tetragonal Cl4Pb (#121); rVV10 (remark: without LO-TO splitting); top zone-centre optical mode: 304 cm⁻¹